Simulation summary

gaseous GeOCl2, name: dichlorooxogermanium by binary-encounter-Bethe (BEB) theory on G0W0 levels//ωB97X-D3(BJ) (remark: not checked against measurements) → total electron-impact ionization cross section at 100 eV 10.6 Å², total electron-impact ionization cross section at 200 eV 8.37 Å², total electron-impact ionization cross section at 500 eV 4.88 Å², total electron-impact ionization cross section at 1000 eV 2.94 Å²
gaseous Hhfac, name: hexafluoroacetylacetone (enol) by binary-encounter-Bethe (BEB) theory on G0W0 levels//ωB97X-D3(BJ) (remark: not checked against measurements) → total electron-impact ionization cross section at 100 eV 17.9 Å², total electron-impact ionization cross section at 200 eV 16.2 Å², total electron-impact ionization cross section at 500 eV 10.6 Å², total electron-impact ionization cross section at 1000 eV 6.70 Å²
gaseous BCl2(OEt), name: dichloro(ethoxy)borane by binary-encounter-Bethe (BEB) theory on G0W0 levels//ωB97X-D3(BJ) (remark: not checked against measurements) → total electron-impact ionization cross section at 100 eV 15.0 Å², total electron-impact ionization cross section at 200 eV 11.9 Å², total electron-impact ionization cross section at 500 eV 6.99 Å², total electron-impact ionization cross section at 1000 eV 4.24 Å²
gaseous AlH2I, name: dihydridoiodoaluminium by binary-encounter-Bethe (BEB) theory on G0W0 levels//ωB97X-D3(BJ) (remark: not checked against measurements) → total electron-impact ionization cross section at 100 eV 8.51 Å², total electron-impact ionization cross section at 200 eV 6.07 Å², total electron-impact ionization cross section at 500 eV 3.28 Å², total electron-impact ionization cross section at 1000 eV 1.92 Å²